First-principles data

AgAlP2S6 (C2) / r2SCAN+rVV10 and r2SCAN / largest shear thickness coupling k2 0.1 % / largest clamped film e31f 0.06 C/m² / largest harvesting figure 0.04 GPa
La3CoSiS7 (P63) / r2SCAN and HSE06 / largest shear thickness coupling k2 6.1 % / largest clamped film e31f 0.83 C/m² / largest harvesting figure 3.9 GPa
ordered Sn0.5Si0.5Se2 (P-42c) / r2SCAN+rVV10 and r2SCAN / largest shear thickness coupling k2 0.6 % / largest clamped film e31f 0.11 C/m² / largest harvesting figure 0.13 GPa
LuYO2(O2) (Cm) / r2SCAN / largest shear thickness coupling k2 0.6 % / largest clamped film e31f 0.28 C/m² / largest harvesting figure 0.8 GPa
CrTa3(PO4)6 (R3) / r2SCAN+U and HSE06 / largest shear thickness coupling k2 0.2 % / largest clamped film e31f 0.12 C/m² / largest harvesting figure 0.17 GPa
Ag2CdSnS4 (Pc) / r2SCAN+rVV10 and r2SCAN / largest shear thickness coupling k2 7.3 % / largest clamped film e31f 0.53 C/m² / largest harvesting figure 3.2 GPa
BaSi4O9 (P-6c2) / r2SCAN / largest shear thickness coupling k2 0.0 % / largest clamped film e31f 0.01 C/m² / largest harvesting figure 0 GPa
Ba2Nb2O7 (Cmc21) / r2SCAN / largest shear thickness coupling k2 17.4 % / largest clamped film e31f 4.16 C/m² / largest harvesting figure 40.2 GPa
Al2BiSb (I-42d) / r2SCAN+rVV10 and r2SCAN / largest shear thickness coupling k2 0.5 % / largest clamped film e31f 0.15 C/m² / largest harvesting figure 0.2 GPa
cadmium sulfide (R3m) / r2SCAN+rVV10 and r2SCAN / largest shear thickness coupling k2 6.2 % / largest clamped film e31f 0.46 C/m² / largest harvesting figure 2.5 GPa
InAl2As3 (Cc) / r2SCAN+rVV10 and r2SCAN / largest shear thickness coupling k2 0.0 % / largest clamped film e31f 0.04 C/m² / largest harvesting figure 0 GPa
ordered Mg0.25Hg0.75Te (Pmn21) / r2SCAN+rVV10 and r2SCAN / largest shear thickness coupling k2 0.4 % / largest clamped film e31f 0.15 C/m² / largest harvesting figure 0.15 GPa
Ga3O3(AsO4) (R3m) / r2SCAN / largest shear thickness coupling k2 3.2 % / largest clamped film e31f 0.61 C/m² / largest harvesting figure 4.0 GPa
huntite-type YSc3(BO3)4 / r2SCAN / largest shear thickness coupling k2 6.8 % / largest clamped film e31f 1.07 C/m² / largest harvesting figure 10.5 GPa
LaAlMoO6 (P312) / r2SCAN / largest shear thickness coupling k2 1.8 % / largest clamped film e31f 1.16 C/m² / largest harvesting figure 5.1 GPa
ScNiAs (F-43m) / r2SCAN / largest shear thickness coupling k2 1.1 % / largest clamped film e31f 0.41 C/m² / largest harvesting figure 0.97 GPa
Hg2CdS3 (Cc) / r2SCAN+rVV10 and r2SCAN / largest shear thickness coupling k2 10.0 % / largest clamped film e31f 0.73 C/m² / largest harvesting figure 3.3 GPa
Bi2O2(SO3) (P1) / r2SCAN / largest shear thickness coupling k2 25.7 % / largest clamped film e31f 1.67 C/m² / largest harvesting figure 8.8 GPa
shannonite (dilead oxycarbonate) / r2SCAN / largest shear thickness coupling k2 0.3 % / largest clamped film e31f 0.14 C/m² / largest harvesting figure 0.1 GPa
PZT 80/20 (Cm) / r2SCAN / largest shear thickness coupling k2 46.4 % / largest clamped film e31f 5.01 C/m² / largest harvesting figure 41.5 GPa
δ-aluminum hydroxide / r2SCAN / largest shear thickness coupling k2 0.1 % / largest clamped film e31f 0.14 C/m² / largest harvesting figure 0.35 GPa
Ca11Al14O32 (C2) / r2SCAN / largest shear thickness coupling k2 1.4 % / largest clamped film e31f 0.24 C/m² / largest harvesting figure 1.1 GPa
defect chalcopyrite mercury indium selenide / r2SCAN+rVV10 and r2SCAN / largest shear thickness coupling k2 3.9 % / largest clamped film e31f 0.33 C/m² / largest harvesting figure 1.0 GPa
Sr4V4O11 (Pm) / r2SCAN+U and HSE06 / largest shear thickness coupling k2 1.9 % / largest clamped film e31f 0.77 C/m² / largest harvesting figure 2.2 GPa